Computed values

We ran RPBE ΔSCF on r2SCAN+rVV10 geometries on a surface Pd atom (bonded to H and 9 Pd; level with the adsorbate-free surface's top heavy atom; one of 6 alike) beside reacted AsH3 (split into As (on Pd) and 3 × H (on Pd)) on Pd(111) (clean surface) (coverage 0.95 × 10¹⁴ cm⁻²) (remark: its lab check passed, but had no case like this; other products may be lower) and found that its binding energy of the Pd 3d5/2 photoemission line (zero at the Fermi level, calibrated using one measured line) is 335.07 eV and its Pd 3d5/2 binding energy shift relative to the substrate peak is -0.01 eV.